Crystal, System, Theory, Remark, E_mix (reference: LaOBiS₂ and LaOBiSe₂ sheets of the same type) [meV atom⁻¹]
LaOBiSeS, free-standing 2D crystal, MACE-MPA-0 (machine-learned potential), doubtful: the cell and its end members may not have kept one structure, -24.64